DFT results

orthorhombic Pt₄Pd₅Zn (No. 47), (110) facet, 9.0-Å-thick slab by r2SCAN meta-GGA => work function φ 5.33 eV
hexagonal Sc₃Ru₂IrAl₃ (No. 189), (101̄0) facet, 11.7-Å-thick slab by DFT-LDA => work function φ 3.67 eV